Simulation summary

Z-phase NbCrN, +1.5% shear strain between [100] and [001]
functional: PBEsol+DMFT
largest screened d-shell local moment in the paramagnetic phase: 0.129 μ_B
maximum short-time (τ = 0) d-shell moment: 1.918 μ_B
QP mass enhancement: 1.227

Hf2TiTe6 (space group P-3m1), -2% biaxial strain in the (0001) plane
functional: PBEsol+DMFT
largest screened d-shell local moment in the paramagnetic phase: 0.120 μ_B
maximum short-time (τ = 0) d-shell moment: 1.539 μ_B
QP mass enhancement: 1.082

cubic perovskite SrFeO3
functional: PBEsol+DMFT
largest screened d-shell local moment in the paramagnetic phase: 3.703 μ_B
maximum short-time (τ = 0) d-shell moment: 3.870 μ_B

W3Fe (space group Fm-3m)
functional: PBEsol+DMFT
remark: not the ground state
largest screened d-shell local moment in the paramagnetic phase: 1.622 μ_B
maximum short-time (τ = 0) d-shell moment: 2.240 μ_B

LaCo2Ge2 (space group I4/mmm)
functional: PBEsol+DMFT
largest screened d-shell local moment in the paramagnetic phase: 0.284 μ_B
maximum short-time (τ = 0) d-shell moment: 1.440 μ_B
QP mass enhancement: 1.415

MgHfPd2 (space group P4/mmm)
functional: PBEsol+DMFT
largest screened d-shell local moment in the paramagnetic phase: 0.000 μ_B
maximum short-time (τ = 0) d-shell moment: 0.709 μ_B
QP mass enhancement: 1.008

RhPt (space group P4/mmm)
functional: PBEsol+DMFT
largest screened d-shell local moment in the paramagnetic phase: 0.205 μ_B
maximum short-time (τ = 0) d-shell moment: 1.307 μ_B
QP mass enhancement: 1.165

MoAlSb (space group I4mm)
functional: PBEsol+DMFT
largest screened d-shell local moment in the paramagnetic phase: 0.093 μ_B
maximum short-time (τ = 0) d-shell moment: 1.712 μ_B
QP mass enhancement: 1.083

LiCrO2 (space group Cmcm)
functional: PBEsol+DMFT
largest screened d-shell local moment in the paramagnetic phase: 2.862 μ_B
maximum short-time (τ = 0) d-shell moment: 3.014 μ_B

CaRu2GeAs (space group I4mm)
functional: PBEsol+DMFT
largest screened d-shell local moment in the paramagnetic phase: 0.083 μ_B
maximum short-time (τ = 0) d-shell moment: 1.431 μ_B
QP mass enhancement: 1.124

MnPd5P (space group P4/mmm)
functional: PBEsol+DMFT
largest screened d-shell local moment in the paramagnetic phase: 4.172 μ_B
maximum short-time (τ = 0) d-shell moment: 4.242 μ_B

Ca2RuGaN (space group P4/mmm)
functional: PBEsol+DMFT
largest screened d-shell local moment in the paramagnetic phase: 0.104 μ_B
maximum short-time (τ = 0) d-shell moment: 1.505 μ_B
QP mass enhancement: 1.086

YNi (space group Pm-3m)
functional: PBEsol+DMFT
largest screened d-shell local moment in the paramagnetic phase: 0.060 μ_B
maximum short-time (τ = 0) d-shell moment: 1.010 μ_B
QP mass enhancement: 1.193

NiC2N2Se2 (space group C2/m)
functional: PBEsol+DMFT
largest screened d-shell local moment in the paramagnetic phase: 1.749 μ_B
maximum short-time (τ = 0) d-shell moment: 1.835 μ_B

MnTe (space group F-43m)
functional: PBEsol+DMFT
remark: not the ground state
largest screened d-shell local moment in the paramagnetic phase: 4.826 μ_B
maximum short-time (τ = 0) d-shell moment: 4.843 μ_B

AgScMnCl6 (space group P312), on the lattice of KScMnCl6
functional: PBEsol+DMFT
largest screened d-shell local moment in the paramagnetic phase: 4.881 μ_B
maximum short-time (τ = 0) d-shell moment: 4.893 μ_B

Ta4TiN5 (space group P-6m2)
functional: PBEsol+DMFT
largest screened d-shell local moment in the paramagnetic phase: 0.238 μ_B
maximum short-time (τ = 0) d-shell moment: 1.427 μ_B
QP mass enhancement: 1.209

La2Ni2ON3 (space group Fmmm)
functional: PBEsol+DMFT
largest screened d-shell local moment in the paramagnetic phase: 0.082 μ_B
maximum short-time (τ = 0) d-shell moment: 1.024 μ_B
QP mass enhancement: 1.134

Ni2Pt2Al (space group C2/m)
functional: PBEsol+DMFT
largest screened d-shell local moment in the paramagnetic phase: 0.229 μ_B
maximum short-time (τ = 0) d-shell moment: 1.026 μ_B
QP mass enhancement: 1.612

V4Au2CN (space group P-3m1)
functional: PBEsol+DMFT
largest screened d-shell local moment in the paramagnetic phase: 0.215 μ_B
maximum short-time (τ = 0) d-shell moment: 1.854 μ_B
QP mass enhancement: 1.281

V3Se2 (space group I4/mmm)
functional: PBEsol+DMFT
largest screened d-shell local moment in the paramagnetic phase: 0.232 μ_B
maximum short-time (τ = 0) d-shell moment: 1.899 μ_B
QP mass enhancement: 1.293

LaRhPt (space group Imma)
functional: PBEsol+DMFT
largest screened d-shell local moment in the paramagnetic phase: 0.067 μ_B
maximum short-time (τ = 0) d-shell moment: 1.231 μ_B
QP mass enhancement: 1.067

FeGeF6 (space group R-3)
functional: PBEsol+DMFT
largest screened d-shell local moment in the paramagnetic phase: 3.923 μ_B
maximum short-time (τ = 0) d-shell moment: 3.933 μ_B

SrHfPd2Al (space group I-4m2)
functional: PBEsol+DMFT
largest screened d-shell local moment in the paramagnetic phase: 0.000 μ_B
maximum short-time (τ = 0) d-shell moment: 0.720 μ_B
QP mass enhancement: 1.007

Mo2C (space group P-3m1), on the lattice of Ta2C
functional: PBEsol+DMFT
largest screened d-shell local moment in the paramagnetic phase: 0.063 μ_B
maximum short-time (τ = 0) d-shell moment: 1.769 μ_B
QP mass enhancement: 1.117

Ta2Nb2C3 (space group R3m)
functional: PBEsol+DMFT
largest screened d-shell local moment in the paramagnetic phase: 0.045 μ_B
maximum short-time (τ = 0) d-shell moment: 1.665 μ_B
QP mass enhancement: 1.041

Fe2CrCSn (space group P4/mmm), +1.5% uniaxial strain along [001]
functional: PBEsol+DMFT
largest screened d-shell local moment in the paramagnetic phase: 1.273 μ_B
maximum short-time (τ = 0) d-shell moment: 2.335 μ_B
QP mass enhancement: 3.272

ScTi2Zn6 (space group P6/mmm)
functional: PBEsol+DMFT
largest screened d-shell local moment in the paramagnetic phase: 0.521 μ_B
maximum short-time (τ = 0) d-shell moment: 1.817 μ_B
QP mass enhancement: 1.356

Ca2RhGaN (space group P4/mmm)
functional: PBEsol+DMFT
largest screened d-shell local moment in the paramagnetic phase: 0.050 μ_B
maximum short-time (τ = 0) d-shell moment: 1.213 μ_B
QP mass enhancement: 1.044

CdNiC2O6 (space group R-3), -1% biaxial strain in the (0001) plane
functional: PBEsol+DMFT
largest screened d-shell local moment in the paramagnetic phase: 1.873 μ_B
maximum short-time (τ = 0) d-shell moment: 1.907 μ_B

MgMnO2 (space group P4/mmm)
functional: PBEsol+DMFT
remark: not the ground state
largest screened d-shell local moment in the paramagnetic phase: 4.827 μ_B
maximum short-time (τ = 0) d-shell moment: 4.844 μ_B

CaCo2GeP (space group I4mm)
functional: PBEsol+DMFT
largest screened d-shell local moment in the paramagnetic phase: 0.198 μ_B
maximum short-time (τ = 0) d-shell moment: 1.378 μ_B
QP mass enhancement: 1.352